Simulation summary

Compound	Space group	System	Functional	Remark	Result
reaction MoO2(acac)2* + O* → MoO2(acac)* + CH3C(O)2CHC(CH3)O* on Mo(111)	-	acac: acetylacetonate	harmonic transition-state theory on rev-vdW-DF2	this method missed its lab check on barriers; the saddle is only one stage's, and another may be higher; the barrier may be too low, as DFT didn't follow the whole path; DFT didn't follow the whole path	common logarithm of the rate constant of the forward reaction in s⁻¹ per site, at 200 °C and unit coverages -1.3; common logarithm of the rate constant of the forward reaction in s⁻¹ per site, at 300 °C and unit coverages 1.1; common logarithm of the rate constant of the forward reaction in s⁻¹ per site, at 400 °C and unit coverages 2.8; log10 k_b (s⁻¹ per site, unit coverages) at 300 °C -2.7
copper dialuminide	No. 140	(112)-oriented surface, outer planes as cut: Al/Al/Al2Cu2/Al at depths of 0.0/0.8/1.4/2.1 Å, axes: 6.0 × 6.0 × 4.9 Å	RPBE//rev-vdW-DF2	not checked against measurements	WF 4.06 eV
the gas-phase dissociation n-C3F7OCF=CF2 → CF3CF2CFOCFCF2 + F	-	parent molecule: perfluoro(propyl vinyl ether)	B2GP-PLYP-D3(BJ)//ωB97X-D3(BJ)	not checked against measurements	bond dissociation energy (BDE) at 0 K 5.04 eV
bare Pt(111) surface	-	surface Pt atom (bonded to 9 Pt, and to C of the adsorbate; 0.1 Å above the adsorbate-free surface's top heavy atom; one of 3 alike) beside the adsorbed product of the step Ru(dmbd)(CO)3 → Ru(dmbd)(CO)2* + CO* (dmbd = 2,3-dimethylbutadiene), 0.94 nm⁻² coverage	RPBE ΔSCF on r2SCAN+rVV10 geometries	its lab check passed, but had no case like this; the program warned about the relaxation's electronic state; the product may have lower forms	Pt 4f7/2 BE (vs. E_F, one-point calibration to experiment) 71.18 eV; Pt 4f7/2 BE shift from the substrate signal 0.12 eV